According to PET-OMat-S (machine-learned potential), a sulfur substitutional on carbon (site 1 of 3) in Hf3Zr2C3N2 (Cm) (1/9 substitution) has an energy of substitution of 0.2 eV.

According to HSE, a tantalum substitutional on zirconium in ZrHg (P4/mmm) (1/16 substitution) has an energy of substitution of 1.1 eV.